Simulation summary

Compound  Symmetry  Case  Theory  Remark  Result
GaCrVO4F  C2/m  temperature: 300  HSE06 hybrid DFT  without scattering by spins  κ_ph at 300 K along the most thermally conductive direction, from the BTE at the HSE06 level 43.07 W/(m·K); average isotopically pure lattice thermal conductivity at 300 K (BTE, HSE06) 23.02 W/(m·K); lattice contribution to the a-axis thermal conductivity at 300 K (HSE06 + BTE) 13.96 W/(m·K); lattice thermal conductivity along the b axis at 300 K from the Boltzmann transport equation with HSE06 43.07 W/(m·K); phonon thermal conductivity along c at 300 K from Boltzmann transport calculations with the HSE06 hybrid functional 11.31 W/(m·K)
SrThAs2  R-3m  -  r2SCAN+rVV10  -  ΔH_f -1.6 eV per atom
TiW5Re2  R-3m  -  r2SCAN meta-GGA  -  second-largest principal plasma energy ħω_p as a fraction of the largest 1; α_sol (flat surface) 38 %; visible light transmittance of a film 10 nm thick 20 %; localized surface plasmon resonance quality factor −ε_1/ε_2 at 633 nm 0.00; reflectance R at λ = 633 nm 54 %; difference in reflectivity between polarization directions at a wavelength of 633 nm 3 points
Lu2CrThO8  P-42m  -  r2SCAN meta-GGA  -  theoretical band gap 2.4 eV
ordered Hg0.5Cd0.5Br2  R-3m  -  HSE06 hybrid DFT  -  theoretical minimum direct band gap 3.05 eV
orthorhombic germanium monosulfide  Pnma  -  r2SCAN+D4 with the gap of HSE06  the shortest wavelength that was tried  short-wavelength limit of anomalous group-velocity dispersion in a waveguide 1304 nm
Cd3Sb2O8  I41/a  temperature: 300  r2SCAN meta-GGA  -  lattice thermal conductivity along the c axis at 300 K (BTE, r2SCAN) 1.94 W/(m·K)
ordered Ge0.125Si0.875O2  P3121  -  r2SCAN meta-GGA  -  modulus of rigidity 41 GPa; Young's modulus E 92 GPa
Ni3Ge2  Pmma  -  r2SCAN meta-GGA  -  ΔH_f -0.3 eV per atom
KNbSe2  P-6m2  -  r2SCAN+rVV10  -  bulk modulus B_0 67 GPa
Mg10N  P-3m1  -  r2SCAN meta-GGA  -  V/N 21 Å³/atom
IrSiAs3  Pc  -  r2SCAN meta-GGA  -  bulk modulus B_0 130 GPa
Hf6InSb(321) slab  Pm-3  -  r2SCAN meta-GGA  -  γ_surf 1.7 J/m²
YAl7N8  P3m1  -  HSE06 hybrid DFT  -  theoretical E_g^SOC 4.54 eV
PtB (platinum monoboride)  P-3m1  (0001) slab  r2SCAN meta-GGA  -  work function Φ 4.7 eV
Mo2SiS6  P-3m1  temperature: 300  Boltzmann equation in r2SCAN+rVV10  -  average lattice thermal conductivity at 300 K (r2SCAN, dispersion-corrected for layered and chain structures) 50.6 W/(m·K); average frequency-normalised phonon linewidth at 300 K (Boltzmann transport, r2SCAN) 0.40 %; proportion of κ_L due to wave-like phonon tunnelling at 300 K (Boltzmann equation, r2SCAN) 0.00 %